Computed values

C4H7CuNO5 (space group P21/c) by r²SCAN+rVV10 -> valence band effective density of states N$_v$ at 300 K 6e+20 per cm³, energy separation to the next valence band of the same spin 0.00 eV, magnitude of the VBM offset between spin channels 0.04 eV
monoclinic MgCm$_2$VO$_6$ (space group C2/m) by r²SCAN+U -> valence band effective density of states N$_v$ at 300 K 3.2e+20 per cm³, energy separation to the next valence band of the same spin 1.18 eV, magnitude of the VBM offset between spin channels 1.00 eV
monoclinic Rb$_2$CeNp$_2$S$_6$ (space group C2/m) by r²SCAN+rVV10 -> valence band effective density of states N$_v$ at 300 K 6.7e+20 per cm³, energy separation to the next valence band of the same spin 0.00 eV, magnitude of the VBM offset between spin channels 1.72 eV
tetragonal RbPuS$_4$ (space group P4/nbm) by r2SCAN -> valence band effective density of states N$_v$ at 300 K 5.3e+20 per cm³, energy separation to the next valence band of the same spin 0.00 eV, magnitude of the VBM offset between spin channels 0.69 eV
RbMgNpTe3 (space group Cmcm) by r²SCAN+rVV10 -> valence band effective density of states N$_v$ at 300 K 3.4e+19 per cm³, energy separation to the next valence band of the same spin 0.00 eV, magnitude of the VBM offset between spin channels 1.05 eV
Tl2UBr6 (space group P-1) by r²SCAN+rVV10 -> valence band effective density of states N$_v$ at 300 K 2.1e+20 per cm³, energy separation to the next valence band of the same spin 0.06 eV, magnitude of the VBM offset between spin channels 1.46 eV
triclinic Zr$_2$MoO$_6$ (space group P$\bar{1}$) by r²SCAN+U -> valence band effective density of states N$_v$ at 300 K 1.1e+20 per cm³, energy separation to the next valence band of the same spin 0.39 eV, magnitude of the VBM offset between spin channels 1.45 eV
monoclinic Li$_2$CdUCl$_8$ (space group P2/m) by r²SCAN+U -> valence band effective density of states N$_v$ at 300 K 6.6e+20 per cm³, energy separation to the next valence band of the same spin 0.01 eV, magnitude of the VBM offset between spin channels 0.87 eV
trigonal NaMnCrF$_6$ (space group P321) by r²SCAN+U -> valence band effective density of states N$_v$ at 300 K 7.6e+20 per cm³, energy separation to the next valence band of the same spin 0.00 eV, magnitude of the VBM offset between spin channels 0.78 eV
monoclinic C$_4$H$_{10}$Cl$_2$FeN$_2$ (space group C2/c) by r²SCAN+rVV10 -> valence band effective density of states N$_v$ at 300 K 6.2e+20 per cm³, energy separation to the next valence band of the same spin 0.09 eV, magnitude of the VBM offset between spin channels 1.23 eV
EuWO4 (space group I41/a) by r2SCAN -> valence band effective density of states N$_v$ at 300 K 3.6e+21 per cm³, energy separation to the next valence band of the same spin 0.00 eV
tetragonal EuVO$_4$ (europium orthovanadate) (space group I4$_1$/a) by r2SCAN -> valence band effective density of states N$_v$ at 300 K 2.7e+20 per cm³, energy separation to the next valence band of the same spin 0.00 eV, magnitude of the VBM offset between spin channels 0.16 eV